First-principles data

With DFT-PBEsol, we obtain for LuYSi₂O₇ (space group No. 15) a volume of 12.8 Å³ per atom.
Calculations on SbBP₂ (space group No. 156) (on the lattice of AlBP2) with LDA (VWN) yield a density of states within about 0.2 eV of the Fermi level of 0.516 states/eV per atom.
Calculations on ZnMn₂Se₄ (space group No. 227) with WC yield a computed band gap of 0.00 eV.
With PBE+D3(BJ), we obtain for TlInNP (space group No. 160) (at 1.5 GPa) (remark: doubtful) a mean Fermi velocity of 3.933 10⁵ m/s.